Simulation summary

r²SCAN+D3(BJ) run on hafnium zirconium titanium telluride HfZrTiTe₆ (P3m1, No. 156), neutral V(Hf) center, 36-atom cell finished: N(E) within ~0.4 eV of E_F = 0.443 states/eV per atom
DFT (LDA) run on Mg3TiRh4 (P4/mmm), neutral Rh vacancy, 32-atom cell, from the pure elements (remark: doubtful: it includes the strain energy of another functional's geometry) finished: E_f = 1.84 eV
r²SCAN+D3(BJ) run on SbSeCl (P6₃mc, No. 186), Te(Se) center, 1 in 18 finished: lattice constant a = 3.993 Å, c-axis length = 12.29 Å, ⟨d⟩ from the doped site to its 3 NNs = 2.939 Å, relative change in mean atomic volume = 0.808 %
DFT (r2SCAN) run on LuTlPo2 (R-3m), (11-20) surface, 4.4 Å film finished: surface energy = 0.30 J/m^2